Calculated properties

WS3 (space group P-421m), at 0.5 GPa; MACE-MPA-0+D3(BJ) (machine-learned potential); mean atomic volume 25.4 Å³ per atom
HfSiC2 (space group P3m1); PBE0@PBE; theoretical band gap E_g 2.21 eV
Pb6PAs3 (space group R-3m), ε_biax = +0.5% in the (0001) plane; GGA-PBE (remark: doubtful: the k-mesh, or the interpolation on it, may be too coarse); DOS at E_F 0.162 states/eV per atom
VTiO4 (space group I-4m2), initialized as orthorhombic Pmn2_1; r²SCAN (remark: doubtful: it includes the strain energy of another functional's geometry); ΔE relative to Pmc21 -9.22 meV atom⁻¹